Calculated properties

r2SCAN+rVV10 gives CsSrCdBr5 in C2/c a m$_{h}$ at 17° to the (001) plane normal of 2.7 mₑ, a m$_{h}$* (∥ b) of 5.5 mₑ and a m$_{h}$* (17° from a) of 8.1 mₑ.

r2SCAN+rVV10 gives Li$_{4}$IBr$_{2}$Cl in #31 a m$_{h}$* (∥ b) of 3.0 mₑ, a c-axis hole effective mass of 7.5 mₑ and an a-axis hole effective mass of 8.4 mₑ.

r²SCAN predicts that K$_{4}$CaUSi$_{4}$O$_{14}$ in #118 has a hole effective mass in the ab plane of 14 mₑ and a c-axis hole effective mass of 48 mₑ.

r2SCAN+U gives Bi$_{3}$Mn$_{2}$Sb$_{3}$O$_{14}$ in #166 a hole effective mass in the ab plane of 3.0 mₑ and a c-axis hole effective mass of 3.1 mₑ.

r2SCAN+rVV10 predicts that BaAg$_{2}$SnTe$_{3}$S in #1 has a hole effective mass along a direction 17° from [011] of 0.28 mₑ, a hole effective mass at 12° from the normal to the bc plane of 0.61 mₑ and a hole effective mass along a direction 18° from [1−11] of 1.1 mₑ.

r2SCAN+rVV10 gives Cs$_{2}$VTe$_{2}$S in #12 a m$_{h}$* (∥ b) of 2.8 mₑ and an effective hole mass along a direction tilted 2° from the c axis of 27 mₑ.

r2SCAN+U gives SrMnO$_{2}$Br in #63 a c-axis hole effective mass of 2.5 mₑ, a m$_{h}$* (∥ b) of 22 mₑ and an a-axis hole effective mass of 23 mₑ.

r2SCAN+rVV10 predicts that Fr2S2 in Immm has a m$_{h}$* (∥ b) of 0.89 mₑ, a c-axis hole effective mass of 1.3 mₑ and an a-axis hole effective mass of 1.9 mₑ.